Q: What does r2SCAN meta-GGA give for Ag₄S₃SeSn₂Te₂ (P1)?
A: The hole eff. mass (directional harmonic avg.) is 0.210 m_e, the maximum phonon frequency at Γ (simulation cell) is 345.6 1/cm and the Ag₂SnSe₂Te–Ag₂SnS₂Te mixing energy (Cmc21 endmembers as reference) is -0.118 meV per atom.

Q: What does DFT (PBEsol) give for Al₅GaP₃Sb₃ (Pmm2)?
A: The ΘD (elastic) is 353.3 K.